Relaxed structures from a DFT study of an O vacancy near the interface of amorphous Al2O3 on ZnO(11-20)

They can include metastable forms and reference structures, such as a clean host or a free molecule. Learned potentials proposed many of the starting structures, and made any amorphous part.

A periodic cell (Al100O277Zn128), relaxed in HSE06:
505
Lattice="11.2082 10.4233 0 -11.2082 10.4233 0 0 0 24.4161" pbc="T T T"
Zn -3.681 13.139 0.257
Zn 7.535 13.126 0.254
O -7.268 7.173 0.506
O 3.949 7.174 0.51
O -1.543 1.751 0.578
Zn 3.837 5.167 0.603
O -3.654 10.054 0.584
O 7.553 10.051 0.59
Zn -1.657 10.216 0.583
Zn 9.548 10.214 0.581
O -1.54 12.175 0.581
Zn 3.837 15.59 0.608
O -3.646 4.6 0.726
O 1.863 4.641 0.742
O -3.658 15.037 0.735
O 1.859 15.067 0.746
Zn 1.854 2.634 0.778
O -1.732 7.297 0.826
Zn -3.577 7.937 0.806
Zn 1.997 7.93 0.77
Zn 7.619 7.941 0.838
O -9.209 9.822 0.824
O 2 9.827 0.816
O -7.431 12.518 0.831
O 3.777 12.518 0.831
Zn 1.853 13.057 0.779
O -1.746 17.721 0.822
Zn 1.982 18.349 0.779
Zn -1.893 5.259 0.914
Zn -7.465 10.506 0.916
Zn 3.745 10.508 0.917
Zn -1.901 15.685 0.911
O -4.489 12.527 2.213
O 6.715 12.498 2.211
Zn -0.864 2.532 2.258
O 4.724 4.666 2.282
Zn -4.57 5.212 2.262
O -4.525 7.215 2.347
Zn -6.379 7.828 2.254
Zn 4.83 7.817 2.262
O -6.338 9.819 2.332
O -0.825 9.789 2.34
O 4.867 9.806 2.329
O 10.375 9.785 2.338
Zn 6.725 10.543 2.309
Zn -4.48 10.572 2.297
Zn -0.867 12.962 2.258
O 4.728 15.075 2.283
Zn -4.573 15.642 2.277
O 1.04 1.986 2.386
O -0.799 4.536 2.362
O 1.142 7.198 2.438
O 6.69 7.224 2.399
Zn -0.72 7.832 2.422
Zn -10.182 10.416 2.359
Zn 1.037 10.417 2.36
O 1.036 12.411 2.385
Zn -6.335 13.119 2.387
Zn 4.874 13.104 2.391
O -0.817 14.967 2.368
O 1.094 17.62 2.435
Zn -0.769 18.25 2.436
Zn 1.038 5.243 2.465
Zn 1.024 15.663 2.466
O -1.737 1.961 3.929
O -3.62 4.607 3.927
O -7.303 7.22 3.901
O 3.959 7.226 3.944
O -3.596 9.804 3.895
O 7.6 9.759 3.912
O -1.743 12.412 3.932
Zn -3.606 13.087 3.88
Zn 7.615 13.058 3.858
Zn 2.027 2.587 3.985
O 2.03 4.572 4.003
Zn -1.743 5.181 3.993
Zn 3.881 5.246 3.96
O -1.712 7.165 3.991
Zn -3.582 7.817 3.962
Zn 2.081 7.841 4.037
O -9.179 9.823 3.988
O 2.033 9.814 3.989
Zn -7.303 10.428 3.961
Zn -1.732 10.429 3.96
Zn 3.915 10.391 3.971
Zn 9.463 10.4 3.962
O -7.298 12.418 3.954
O 3.906 12.385 3.951
Zn 2.029 13.001 3.983
O 2.02 14.987 3.999
O -3.649 15.07 3.968
Zn -1.759 15.608 3.999
Zn 3.871 15.664 3.95
O -1.776 17.597 4.01
Zn 2.037 18.274 4.02
Zn 7.531 7.764 4.103
Zn -4.495 10.409 5.544
Zn 6.712 10.424 5.542
O -4.494 12.387 5.518
O 6.714 12.395 5.519
O 1.095 1.965 5.606
Zn -0.784 2.562 5.551
O -0.776 4.546 5.588
O 4.859 4.616 5.558
Zn -4.517 5.202 5.555
Zn 1.087 5.184 5.626
O -4.505 7.182 5.59
O 1.11 7.167 5.62
Zn 5.036 7.737 5.554
Zn -6.372 7.805 5.551
Zn -0.763 7.795 5.597
O 4.868 9.726 5.559
O -6.366 9.78 5.559
O -0.783 9.779 5.577
O 10.427 9.771 5.575
Zn -10.124 10.408 5.604
Zn 1.087 10.404 5.602
O 1.094 12.385 5.605
Zn -0.778 13 5.55
Zn 4.842 13.021 5.564
Zn -6.344 13.051 5.566
O -0.778 14.982 5.586
O 4.816 15.002 5.555
Zn 1.089 15.607 5.625
Zn -4.521 15.828 5.561
O 1.092 17.592 5.62
Zn -0.783 18.212 5.596
Zn 7.552 7.712 7.04
O 3.961 7.167 7.142
O 7.636 9.701 7.13
Zn -3.558 13.012 7.128
Zn 7.661 12.983 7.146
O -3.589 15 7.111
O -1.686 1.911 7.189
Zn 2.05 2.57 7.221
O -3.565 4.539 7.151
O 2.046 4.553 7.226
Zn -1.692 5.155 7.227
Zn 3.909 5.184 7.191
O -1.688 7.138 7.213
O -7.297 7.159 7.179
Zn -3.556 7.777 7.211
Zn 2.078 7.775 7.224
O -9.169 9.763 7.203
O -3.558 9.754 7.154
O 2.043 9.756 7.201
Zn 9.5 10.346 7.224
Zn -7.3 10.401 7.172
Zn -1.694 10.38 7.228
Zn 3.918 10.365 7.162
O -7.282 12.385 7.17
O -1.691 12.365 7.188
O 3.923 12.353 7.173
Zn 2.052 12.984 7.221
O 2.037 14.967 7.228
Zn -1.705 15.583 7.22
Zn 3.9 15.602 7.195
O -1.752 17.569 7.191
Zn 2.038 18.206 7.239
Zn -0.735 2.511 8.806
O -0.749 4.496 8.833
O 4.841 4.543 8.811
Zn -4.495 5.154 8.765
O 6.739 7.142 8.791
Zn -0.724 7.749 8.813
Zn -6.348 7.775 8.796
Zn 4.866 7.768 8.789
O -0.751 9.728 8.845
O 4.858 9.743 8.773
O 10.449 9.721 8.843
O -6.348 9.751 8.769
Zn 6.741 10.326 8.777
Zn -10.108 10.371 8.828
Zn -4.47 10.362 8.791
Zn 1.112 10.372 8.826
O -4.452 12.348 8.771
O 6.755 12.316 8.775
Zn -0.735 12.944 8.809
Zn -6.32 12.984 8.781
Zn 4.891 12.966 8.776
O -0.762 14.928 8.826
O 4.843 14.953 8.807
Zn -4.497 15.583 8.752
Zn -0.771 18.165 8.795
O 1.15 1.933 8.862
Zn 1.117 5.133 8.868
O -4.479 7.133 8.852
O 1.151 7.122 8.858
O 1.147 12.357 8.863
Zn 1.107 15.556 8.866
O 1.11 17.545 8.861
O -3.543 4.48 10.328
O -3.548 14.915 10.319
O -1.62 1.826 10.44
Zn 3.914 5.136 10.44
O -7.258 7.117 10.42
O -1.644 7.067 10.416
O 3.965 7.118 10.418
Zn 7.691 7.708 10.423
O -9.164 9.709 10.403
O -3.514 9.682 10.364
O 2.048 9.711 10.407
O 7.693 9.674 10.359
Zn -7.308 10.37 10.372
Zn 3.904 10.371 10.373
O -1.621 12.256 10.441
O -7.22 12.357 10.401
O 3.988 12.357 10.401
Zn -3.483 12.932 10.374
Zn 7.724 12.919 10.371
Zn 3.914 15.556 10.434
O -1.654 17.488 10.415
Zn 2.115 2.536 10.486
O 2.042 4.531 10.495
Zn -1.667 5.07 10.49
Zn -3.51 7.715 10.463
Zn 2.093 7.746 10.464
Zn -1.635 10.257 10.549
Zn 9.571 10.252 10.548
Zn 2.115 12.96 10.486
O 2.039 14.955 10.49
Zn -1.67 15.495 10.491
Zn 2.077 18.166 10.457
O -6.283 9.726 11.928
O 4.926 9.728 11.93
Zn -0.58 2.363 12.018
Zn -4.404 5.076 12.007
O -4.412 12.255 12.042
O 6.796 12.253 12.043
Zn -0.578 12.788 12.019
Zn -4.404 15.503 12.003
O 1.305 1.785 12.146
O -0.685 4.342 12.079
Zn -0.746 7.608 12.081
Zn -6.337 7.731 12.061
Zn 4.876 7.735 12.063
Zn -10.01 10.234 12.148
Zn -4.394 10.221 12.067
Zn 1.199 10.234 12.149
Zn 6.816 10.219 12.06
O 1.306 12.209 12.146
Zn -6.321 12.913 12.076
Zn 4.887 12.912 12.075
O -0.684 14.766 12.076
O -6.312 14.937 12.092
O 4.896 14.937 12.089
Zn -0.75 18.032 12.075
Zn 1.156 5.086 12.227
O -4.476 7.062 12.235
O 6.736 7.065 12.222
O 1.222 7.152 12.234
O -0.689 9.592 12.209
Zn 1.156 15.51 12.225
O 1.217 17.575 12.233
O -0.69 20.015 12.207
O -3.196 4.121 13.131
O -3.194 14.545 13.123
O -1.986 6.5 13.2
O -3.138 9.25 13.186
O 8.069 9.254 13.186
O -8.543 9.403 13.213
O 2.666 9.403 13.215
O -1.986 16.924 13.198
O 2.466 4.166 13.397
O 3.751 6.776 13.402
O -7.48 12.021 13.378
O -1.905 11.952 13.419
O 3.728 12.022 13.379
O 9.303 11.952 13.42
Al -3.448 12.867 13.431
Al 7.759 12.865 13.432
O 2.466 14.59 13.395
O 3.748 17.198 13.402
Al -7.056 10.315 13.507
Al 4.152 10.316 13.51
Al -1.548 4.814 13.644
Al 4.002 5.021 13.6
Al -3.351 7.551 13.581
Al 7.856 7.553 13.572
Al 2.288 7.752 13.582
Al -1.547 15.239 13.642
Al 4.002 15.444 13.598
Al 2.285 18.175 13.579
Al 2.178 2.391 13.756
Al 2.178 12.816 13.756
Al -1.623 9.935 13.905
Al 9.585 9.936 13.905
O 0.21 5.543 14.347
O 0.209 15.965 14.345
O 0.57 2.868 14.362
O 0.569 13.291 14.361
O -5.68 9.983 14.469
O 5.524 9.981 14.474
O -0.12 0.259 14.611
O -0.12 10.682 14.613
Al -0.819 1.946 14.847
O -1.275 8.332 14.833
O -4.42 12.423 14.821
Al -0.819 12.369 14.846
O 6.787 12.421 14.822
O -1.275 18.756 14.831
O -6.293 14.635 14.856
O 4.915 14.636 14.855
O -1.69 3.704 15.077
O 1.354 8.116 15.087
O -1.693 14.126 15.074
Al -0.07 17.488 15.149
O 1.353 18.539 15.085
Al -0.068 7.064 15.152
Al 1.28 4.343 15.294
O -3.689 7.316 15.33
O 7.518 7.317 15.324
Al 1.28 14.767 15.293
Al -4.424 10.692 15.386
Al 6.784 10.69 15.387
O -2.661 10.382 15.517
O 8.547 10.382 15.517
O 2.743 5.548 15.699
Al -10.229 9.853 15.708
Al 0.979 9.854 15.71
O -8.799 10.794 15.727
O 2.409 10.794 15.73
O 2.742 15.971 15.699
O 2.51 2.987 15.779
O 2.509 13.41 15.778
Al -5.06 13.639 15.952
Al 6.148 13.638 15.953
Al 3.777 4.149 16.256
O -4.352 4.851 16.259
O -6.231 7.7 16.335
O 4.977 7.7 16.335
Al -2.238 7.805 16.272
Al 3.777 14.572 16.255
O -4.352 15.276 16.256
Al -2.24 18.23 16.268
Al -4.899 6.523 16.431
Al 6.311 6.526 16.426
O -1.079 1.824 16.607
O -0.913 6.657 16.64
O -1.08 12.249 16.606
O -0.915 17.081 16.637
Al -1.237 3.581 16.779
Al -1.239 14.006 16.776
O 0.357 4.376 16.867
Al -8.055 11.932 16.858
Al 3.153 11.932 16.859
O -6.564 13.107 16.932
O 4.643 13.107 16.931
O 0.355 14.8 16.863
Al 3.44 6.738 16.979
Al 3.439 17.161 16.978
O -4.874 10.496 17.07
O 6.334 10.494 17.072
Al -1.761 10.615 17.082
Al 9.447 10.613 17.082
O -0.127 9.736 17.208
O -0.127 20.158 17.206
O -3.945 13.168 17.355
O 7.262 13.166 17.356
O 4.532 5.364 17.475
O 4.532 15.787 17.474
Al -6.188 9.125 17.617
Al 5.021 9.126 17.617
O 1.725 6.814 17.722
O -2.51 8.79 17.682
O 8.698 8.79 17.679
O 1.724 17.238 17.72
O -7.276 10.491 17.843
O 3.933 10.492 17.845
Al -3.793 4.564 17.915
Al -3.793 14.991 17.914
Al 0.18 5.911 17.977
O -4.012 6.574 18.004
Al 0.178 16.334 17.975
O -4.011 16.999 18.001
O -2.025 4.427 18.141
O -2.025 14.851 18.14
Al -4.185 11.681 18.227
Al 7.023 11.679 18.229
O -7.348 7.901 18.398
O 3.86 7.902 18.398
O -9.055 12.035 18.445
O 2.154 12.036 18.446
O -2.533 11.162 18.618
O 8.676 11.16 18.618
O 2.769 4.162 18.894
Al -3.629 8.081 18.868
Al 7.58 8.082 18.867
Al -0.114 9.041 18.859
O 2.77 14.585 18.894
Al -0.114 19.462 18.856
Al 4.496 4.491 19.037
Al 4.496 14.914 19.038
Al 1.321 3.058 19.122
O -0.521 7.318 19.124
Al 2.345 7.66 19.138
O -5.075 9.095 19.136
O 6.134 9.094 19.138
Al 1.321 13.481 19.123
O -0.522 17.739 19.122
Al 2.344 18.083 19.137
Al -8.379 10.565 19.184
Al 2.831 10.566 19.186
O -4.956 14.592 19.232
O 6.251 14.59 19.233
O -9.584 9.254 19.296
O 1.625 9.255 19.297
O -0.343 2.393 19.371
O 0.376 4.755 19.396
O -0.343 12.815 19.372
O 0.376 15.177 19.392
Al -1.246 3.954 19.734
Al -1.245 14.377 19.731
O -4.919 11.895 19.915
O 6.29 11.892 19.918
Al -1.526 11.693 20.082
Al 9.683 11.692 20.081
O -0.824 9.958 20.197
O 10.384 9.957 20.193
O -2.567 2.781 20.303
O -2.567 13.206 20.305
Al -5.486 10.253 20.433
Al 5.723 10.251 20.437
O 2.178 6.653 20.485
O -3.06 7.729 20.493
O 8.148 7.729 20.491
Al -4.24 13.556 20.507
Al 6.968 13.554 20.51
O 2.175 17.075 20.484
Al -1.411 6.964 20.637
O -7.29 10.309 20.642
O 3.919 10.306 20.645
Al -1.412 17.388 20.637
Al 2.33 4.818 20.678
Al 2.331 15.241 20.679
O 4.192 4.741 20.783
O 4.192 15.164 20.784
O 1.758 3.058 20.892
O -1.741 5.237 20.893
O 1.759 13.482 20.893
O -1.737 15.659 20.891
O -4.332 4.372 21.8
O -0.18 7.626 21.766
O 6.635 9.645 21.83
O -4.573 9.65 21.825
O -4.331 14.797 21.798
O -0.18 18.056 21.763
O -1.07 1.183 21.966
Al -0.331 9.948 21.956
O -9.823 10.586 22.022
O 1.385 10.588 22.024
O -1.072 11.611 21.969
Al -0.331 20.365 21.952
Al 5.289 5.078 22.099
O -5.749 6.836 22.145
O 5.461 6.837 22.147
Al 1.604 7.11 22.135
Al -4.111 7.783 22.105
Al 7.1 7.782 22.109
Al 5.288 15.501 22.101
Al 1.603 17.535 22.134
Al 1.648 1.964 22.206
Al 1.65 12.39 22.208
Al -8.064 10.115 22.321
Al 3.144 10.114 22.325
O 1.837 5.294 22.369
O 1.837 15.719 22.37
Al -2.558 4.945 22.486
O -8.269 8.28 22.52
O 2.94 8.279 22.526
Al -2.557 15.369 22.481
O -7.903 11.996 22.709
O 3.307 11.996 22.711
O -2.737 6.787 22.776
O -2.731 17.209 22.77
O -2.41 3.316 23.106
O -2.414 13.744 23.115
Al -1.085 2.274 23.366
Al -6.631 7.926 23.397
Al 4.582 7.925 23.4
O -1.043 9.231 23.428
Al -1.086 12.701 23.369
O -1.046 19.655 23.428
O 0.679 2.735 23.505
Al -0.984 7.372 23.539
O 0.68 13.16 23.505
O -6.577 14.589 23.493
O 4.631 14.589 23.495
Al -0.99 17.796 23.539
O -0.895 5.337 23.585
O -6.692 9.812 23.563
O 4.52 9.809 23.565
Al -4.848 10.161 23.594
Al 6.361 10.158 23.599
O -5.083 11.995 23.632
O 6.127 11.992 23.632
O -0.896 15.76 23.586
Al -6.653 12.815 23.661
Al 4.558 12.814 23.663
Al 0.852 5.134 23.776
O 6.394 8.245 23.802
O -4.819 8.252 23.792
Al 0.852 15.559 23.776
O 0.879 7.015 23.909
O 0.875 17.44 23.905
